| crystal | system | theory | remark | C_Q (e²qQ/h) of ⁷¹Ga [MHz] | electric-field-gradient (EFG) asymmetry η |
|---|---|---|---|---|---|
| a-In–Ga–Zn–O with cation ratio In:Ga:Zn = 1:4:1 | Ga atom (neighbours O at 1.81, 1.85, 1.90 and 2.02 Å; nearest metal Ga at 3.15 Å; 1.64 Å from the defect) at an O vacancy (charge +2; the missing O was bonded to 3 Ga; nearest metals Ga at 1.6 Å, Ga at 2.3 Å, Ga at 3.0 Å, Ga at 3.2 Å and Ga at 3.3 Å) | HSE06 on r2SCAN geometries | such values missed their lab check; a learned potential made the glass; includes a lasting rearrangement of the glass | 26.2 | 0.19 |